tetragonal Ru<sub>4</sub>Rh<sub>4</sub>Pt in I4/mmm, #139 by r²SCAN → modulus of rigidity 183 GPa, Young's modulus 457 GPa, Poisson's ratio ν 0.25, ρ 13.5 g/cm3, B 302 GPa, elastic anisotropy (universal index) 0.21
triclinic C<sub>7</sub>H<sub>15</sub>N<sub>3</sub>O<sub>6</sub> in P1, #1 by r2SCAN+rVV10 → mean Bader effective charge Q<sub>B</sub> of C 0.86 e, mean Bader effective charge Q<sub>B</sub> of H 0.36 e, mean Bader effective charge Q<sub>B</sub> of O -1.26 e, mean Bader effective charge Q<sub>B</sub> of N -1.27 e